According to the study of adsorption in HSE06 (starting from r2SCAN's structures), a (010)-oriented surface of NdNi4Cu [No. 65] has an adsorption energy E_ads of O at the HSE06 level of -1.72 eV.

At the the study of adsorption in HSE06 (starting from r2SCAN+rVV10's structures) level, the (100) surface of Cu2BeSiTe4 [I-4] shows an adsorption energy E_ads of O at the HSE06 level of -0.92 eV, an adsorption energy E_ads of S at the HSE06 level of -1.52 eV and an E_ads(O) − E_ads(S) (HSE06) of 0.597 eV.

According to the study of adsorption in HSE06 (starting from r2SCAN+rVV10's structures), a (112)-oriented surface of Cu3SbTe4 [No. 121] (remark: on one of two sides that nearly tie) has an adsorption energy E_ads of O at the HSE06 level of 2.18 eV, an adsorption energy E_ads of S at the HSE06 level of 0.99 eV and an E_ads(O) − E_ads(S) (HSE06) of 1.19 eV.

At the the study of adsorption in HSE06 (starting from r2SCAN's structures) level, a (10-13)-oriented surface of Nb2VB6 [No. 191] shows an adsorption energy E_ads of O at the HSE06 level of -1.285 eV.

At the the study of adsorption in HSE06 (starting from r2SCAN+rVV10's structures) level, a (010)-oriented surface of orthorhombic zinc germanium nitride shows an adsorption energy E_ads of O at the HSE06 level of 2.36 eV, an adsorption energy E_ads of S at the HSE06 level of -0.18 eV and an E_ads(O) − E_ads(S) (HSE06) of 2.54 eV.

According to the study of adsorption in HSE06 (starting from r2SCAN+rVV10's structures), a (110)-oriented surface of Ga2SiSe [No. 122] has an adsorption energy E_ads of O at the HSE06 level of -0.09 eV, an adsorption energy E_ads of S at the HSE06 level of -0.38 eV and an E_ads(O) − E_ads(S) (HSE06) of 0.29 eV.

According to the study of adsorption in HSE06 (starting from r2SCAN's structures), a (010)-oriented surface of ScWB3 [No. 63] has an adsorption energy E_ads of O at the HSE06 level of -2.735 eV.